Simulation summary

rhombohedral Si5C3 (No. 160), uniaxial [0001] strain of +2%; r2SCAN+D3(BJ)-ATM; volume: 12.4 Å³/atom
orthorhombic Zr2TaSi6 (No. 21); r2SCAN+rVV10; density of states within about 0.2 eV of the Fermi level: 0.261 states/eV per atom